{"compound": "Pca2_1 Hf0.5Zr0.5O2 (010) slab in vacuum (4 cation layers)", "system": "both faces modified, each with 2 × (2 F replacing one O) per 27 Å² cell, Hf and Zr occupying alternate planes, polar along c", "method": "HSE06 on r2SCAN+rVV10 geometries", "remark": "this method missed its lab check; it may have no barrier to the lower form; only metastable; the k-mesh can miss a band edge", "ionization energy (IE) from the bulk VBM to the higher of the two faces' vacuum levels [eV]": 10.89, "bulk-referenced IP of the surface with the lower vacuum energy [eV]": 8.64}